Computed values

r2SCAN meta-GGA run on HgMgO2 (space group R-3m, rhombohedral) finished: E_rel (chalcopyrite) = 151 meV per atom